First-principles data

Task: estimate the r2SCAN result for an In atom (neighbours O at 2.05, 2.08, 2.13, 2.20 and 2.26 Å; nearest metal Zn at 3.10 Å; 2.15 Å from the defect) at an O vacancy (charge +2; the missing O was bonded to 2 In, 1 Ga and 1 Zn; nearest metals Ga at 2.0 Å, Zn at 2.0 Å, In at 2.2 Å, In at 2.7 Å and In at 2.8 Å) in low-density non-crystalline InGaZnO$_{4}$ (mass density 5.53 g/cm³) (remark: not checked against measurements; a learned potential made the glass; without the cell's charged background, about 0.2 eV higher per unit of positive charge; with the core hole its sign may differ).
Answer: initial-state In 1s core-level shift (CLS) from the mean In binding energy in the defect-free film 0.65 eV and defect-induced initial-state shift in the In 1s binding energy of the same atom 0.70 eV